First-principles data

We ran the study of adsorption in HSE06+D4 (starting from r2SCAN's structures) on the (13-3) surface of YSc2Ge6SbTe12 (space group C2/m) (slab: large) and found that its ΔE_ads(CO) at the HSE06-D4 level is -0.82 eV.
We ran the study of adsorption in HSE06+D4 (starting from r2SCAN's structures) on the (111) surface of fluorite-type manganese difluoride and found that its ΔE_ads(CO) at the HSE06-D4 level is -0.36 eV.
When the (010) surface of gallium aluminum selenide GaAlSe3 (space group Cc, no. 9) (slab: large) is calculated with the study of adsorption in HSE06+D4 (starting from r2SCAN+rVV10's structures), the ΔE_ads(CO) at the HSE06-D4 level is -0.41 eV.
When the (100) surface of silver bismuth tantalum oxide AgBi5Ta4O18 (space group Pmc21, no. 26) (slab: large) is calculated with the study of adsorption in HSE06+D4 (starting from r2SCAN's structures), the ΔE_ads(CO) at the HSE06-D4 level is -0.98 eV.
When the (100) surface of barium plutonium hafnium oxide Ba4Pu2HfO10 (space group P21/c, no. 14) (slab: large) is calculated with the study of adsorption in HSE06+D4 (starting from r2SCAN+rVV10's structures), the ΔE_ads(CO) at the HSE06-D4 level is -0.92 eV.
We ran the study of adsorption in HSE06+D4 (starting from r2SCAN+rVV10's structures) on the (001) surface of ReI3 (space group Pmmn) and found that its ΔE_ads(CO) at the HSE06-D4 level is -0.13 eV.
We ran the study of adsorption in HSE06+D4 (starting from r2SCAN+rVV10's structures) on the (001) surface of W9Se6S11 (space group C2/m, no. 12) (slab: large) and found that its ΔE_ads(CO) at the HSE06-D4 level is -1.00 eV.
When the (001) surface of rhenium ditelluride (space group P-1, no. 2) is calculated with the study of adsorption in HSE06+D4 (starting from r2SCAN+rVV10's structures), the ΔE_ads(CO) at the HSE06-D4 level is -0.15 eV.
When the (010) surface of magnesium hafnium sulfide Mg2HfS4 (space group Cmmm, no. 65) (slab: large) is calculated with the study of adsorption in HSE06+D4 (starting from r2SCAN+rVV10's structures), the ΔE_ads(CO) at the HSE06-D4 level is -0.63 eV.
We ran the study of adsorption in HSE06+D4 (starting from r2SCAN+rVV10's structures) on the (110) surface of half-Heusler HfPtSn (slab: large) and found that its ΔE_ads(CO) at the HSE06-D4 level is -1.78 eV.
When the (131) surface of Li2IrO3 (space group P21/m) (slab: large) is calculated with the study of adsorption in HSE06+D4 (starting from r2SCAN's structures), the ΔE_ads(CO) at the HSE06-D4 level is -2.55 eV.
We ran the study of adsorption in HSE06+D4 (starting from r2SCAN+rVV10's structures) on the (0001) surface of LiSc2PSe2 (space group P-3m1, no. 164) (slab: large) and found that its ΔE_ads(CO) at the HSE06-D4 level is -0.37 eV.
When the (010) surface of CuMg2InW4O16 (space group P2/c) (slab: large) is calculated with the study of adsorption in HSE06+D4 (starting from r2SCAN's structures), the ΔE_ads(CO) at the HSE06-D4 level is -0.93 eV.
We ran the study of adsorption in HSE06+D4 (starting from r2SCAN+rVV10's structures) on the (311) surface of spinel HgAl2S4 and found that its ΔE_ads(CO) at the HSE06-D4 level is -0.77 eV.
We ran the study of adsorption in HSE06+D4 (starting from r2SCAN's structures) on the (112) surface of ordered Mg0.5Zn0.5Se (space group P-4m2, no. 115) (slab: large) and found that its ΔE_ads(CO) at the HSE06-D4 level is -0.56 eV.
We ran the study of adsorption in HSE06+D4 (starting from r2SCAN+rVV10's structures) on the (010) surface of palladium platinum tin sulfide PdPt3Sn4S4 (space group Pca21, no. 29) (slab: large) and found that its ΔE_ads(CO) at the HSE06-D4 level is -0.85 eV.
We ran the study of adsorption in HSE06+D4 (starting from r2SCAN's structures) on the (-111) surface of silver bismuth rhenium oxide AgBi4ReO10 (space group P-1, no. 2) (slab: large) and found that its ΔE_ads(CO) at the HSE06-D4 level is -0.65 eV.
We ran the study of adsorption in HSE06+D4 (starting from r2SCAN's structures) on the (112) surface of zinc beryllium telluride ZnBeTe2 (space group P-4m2, no. 115) and found that its ΔE_ads(CO) at the HSE06-D4 level is -0.88 eV.
When the (0001) surface of V3Ge2C2 (space group R-3m, no. 166) is calculated with the study of adsorption in HSE06+D4 (starting from r2SCAN's structures), the ΔE_ads(CO) at the HSE06-D4 level is -0.40 eV.
We ran the study of adsorption in HSE06+D4 (starting from r2SCAN's structures) on the (110) surface of magnesium nickel fluoride Mg2NiF6 (space group P42/mnm, no. 136) and found that its ΔE_ads(CO) at the HSE06-D4 level is -0.76 eV.
We ran the study of adsorption in HSE06+D4 (starting from r2SCAN+rVV10's structures) on the (100) surface of As2TeSe2 (space group C2/m) and found that its ΔE_ads(CO) at the HSE06-D4 level is -0.19 eV.
When the (001) surface of Na8Au2Te5Cl30 (space group P-1, no. 2) (slab: large) is calculated with the study of adsorption in HSE06+D4 (starting from r2SCAN+rVV10's structures), the ΔE_ads(CO) at the HSE06-D4 level is -0.75 eV.
We ran the study of adsorption in HSE06+D4 (starting from r2SCAN+rVV10's structures) on the (110) surface of PdSiSe3 (space group P4/mnc, no. 128) (slab: large) and found that its ΔE_ads(CO) at the HSE06-D4 level is -0.48 eV.
We ran the study of adsorption in HSE06+D4 (starting from r2SCAN's structures) on the (001) surface of scandium sesquitelluride (space group Fddd, no. 70) and found that its ΔE_ads(CO) at the HSE06-D4 level is -0.74 eV.
When the (011) surface of Fe3(BO3)2 (space group Pnnm, no. 58) (slab: large) is calculated with the study of adsorption in HSE06+D4 (starting from r2SCAN's structures), the ΔE_ads(CO) at the HSE06-D4 level is -0.50 eV.
When the (001) surface of silver copper rhenium chloride AgCuReCl6 (space group P21, no. 4) (slab: large) is calculated with the study of adsorption in HSE06+D4 (starting from r2SCAN+rVV10's structures), the ΔE_ads(CO) at the HSE06-D4 level is -0.80 eV.
When the (010) surface of rubidium nickel arsenide Rb2NiAs2 (space group Cmcm, no. 63) (slab: large) is calculated with the study of adsorption in HSE06+D4 (starting from r2SCAN's structures), the ΔE_ads(CO) at the HSE06-D4 level is -0.52 eV.
We ran the study of adsorption in HSE06+D4 (starting from r2SCAN's structures) on the (001) surface of Ni37Os2O40 (space group P-1) and found that its ΔE_ads(CO) at the HSE06-D4 level is -3.48 eV.
When the (10-14) surface of rubidium potassium indium oxide RbK2In3O6 (space group P-3m1, no. 164) is calculated with the study of adsorption in HSE06+D4 (starting from r2SCAN's structures), the ΔE_ads(CO) at the HSE06-D4 level is -0.99 eV.
We ran the study of adsorption in HSE06+D4 (starting from r2SCAN's structures) on the (001) surface of barium scandium telluride BaSc2Te4 (space group P2/m, no. 10) and found that its ΔE_ads(CO) at the HSE06-D4 level is -0.40 eV.
We ran the study of adsorption in HSE06+D4 (starting from r2SCAN+rVV10's structures) on the (02-21) surface of potassium beryllium iodide KBe6I13 (space group R-3, no. 148) and found that its ΔE_ads(CO) at the HSE06-D4 level is -0.76 eV.
We ran the study of adsorption in HSE06+D4 (starting from r2SCAN's structures) on the (001) surface of Y4Pt9Al24 (space group C2/m) and found that its ΔE_ads(CO) at the HSE06-D4 level is -0.80 eV.